Computed values

Co (space group Fm-3m), step along [010] on the (100) surface, unreconstructed, one layer high, from the vicinal (301) surface with terraces 5.2 Å wide by RPBE on rescaled PBEsol geometries (remark: such dipoles came out smaller than the few measured ones) -> step dipole moment per period (positive if it lowers the work function) 0.123 D